According to PET-OMat-S (machine-learned potential), trigonal Mg₂SrTe₃ in P-3m1, #164 has a formation energy of -1.1 eV/atom.